Calculated properties

1. Ti₄ZnCoN₂ (space group Amm2, No. 38): SevenNet-l3i5 (machine-learned potential) (remark: doubtful: the cell and its end members may not have kept one structure) mixing enthalpy with respect to Cmcm Ti₂ZnN and Cmcm Ti₂CoN 25.40 meV atom⁻¹